Simulation summary

compound, symmetry, functional, result
Y3Mg2Rh3Zn, Amm2, r2SCAN meta-GGA, average Bader volume per Y atom 16.1 Å³; average Bader volume per Mg atom 7.2 Å³; average Bader volume per Rh atom 33.0 Å³; average Bader volume per Zn atom 17.6 Å³
NaLi2CeI6, "R3, rhombohedral", HSE06 hybrid DFT, theoretical Eg 4.13 eV